When a slab model of the tetragonal ZrO₂ (001) surface (P42/nmc, free-standing, 2 cation layers) (3.6 × 3.6 × 5.2 Å cell setting, bare surfaces, lateral lattice parameters relaxed, areas from the unrelaxed slab) is calculated with r²SCAN+rVV10 (remark: this method missed its lab check), the percentage change from bulk in the separation of cation layers 1 and 2 (labelled from the surface inwards, mean of upper and lower faces) is -7.2 %. We ran r²SCAN+rVV10 on a free-standing (112) film of 8 cation layers cut from tetragonal (P42/nmc) Hf0.5Zr0.5O2 (indexed on a 3.6 × 3.6 × 5.2 Å cell, Hf and Zr in alternate planes, with 1 × (3 O replaced by 2 N) on each face per 37 Å² cell) (remark: not checked against measurements; it may have no barrier to the lower form; only metastable) and found that its bulk-referenced out-of-plane strain between cation planes 1 and 2 (labeled from the higher-vacuum-level side) is -22.1 %, its bulk-referenced out-of-plane strain between cation planes 2 and 3 (labeled from the higher-vacuum-level side) is 9.1 %, its bulk-referenced out-of-plane strain between cation planes 3 and 4 (labeled from the higher-vacuum-level side) is -0.7 %, its bulk-referenced out-of-plane strain between cation planes 4 and 5 (labeled from the higher-vacuum-level side) is 1.3 %, its bulk-referenced out-of-plane strain between cation planes 5 and 6 (labeled from the higher-vacuum-level side) is -1.0 % and its bulk-referenced out-of-plane strain between cation planes 6 and 7 (labeled from the higher-vacuum-level side) is 8.0 %. We ran r²SCAN+rVV10 on a vacuum-separated HfO₂ (001) slab containing 6 cation planes and constructed from the non-centrosymmetric orthorhombic structure (space group Pca2_1) (polar axis ∥ c, H₂O adsorbed on both sides (4 per side per 26 Å² cell), the positive side losing 1 H⁺ per cell to the negative side) (remark: not checked against measurements) and found that its deviation of the cation interplanar spacing d_1,2 from its bulk value (planes indexed from the surface with positive polarization charge) is -0.2 %, its deviation of the cation interplanar spacing d_2,3 from its bulk value (planes indexed from the surface with positive polarization charge) is -0.5 %, its deviation of the cation interplanar spacing d_3,4 from its bulk value (planes indexed from the surface with positive polarization charge) is -0.2 %, its deviation of the cation interplanar spacing d_4,5 from its bulk value (planes indexed from the surface with positive polarization charge) is 0.0 % and its deviation of the cation interplanar spacing d_5,6 from its bulk value (planes indexed from the surface with positive polarization charge) is -0.8 %.